{"compound": "monoclinic zirconium(IV) oxide", "space_group": "P2₁/c", "system": "complex formed by interstitial F and interstitial H (Fᵢ–Hᵢ), charge +1, spin 1/2, about C1 symmetry, nucleus: Zr with 7 O at 2.06 to 2.33 Å and 1 F at 2.25 Å, 2.23 Å from the atom with the most spin", "method": "r²SCAN on HSE06 geometries", "remark": "the isotropic part lacks core polarization; in a test radical the isotropic part was over 25% off the all-electron value", "axial hyperfine parameter b of ⁹¹Zr (defined by A∥ = a + 2b) [MHz]": -1.31}